Calculated properties

When a (105)-oriented surface of Mg$_{7}$Au$_{2}$In (space group I4/mmm) is calculated with r2SCAN+rVV10, the specific surface energy is 0.97 J m-2.
We ran r2SCAN+rVV10 on a (100)-oriented surface of InSn$_{2}$S$_{4}$ (space group Cmmm) and found that its specific surface energy is 0.24 J m-2.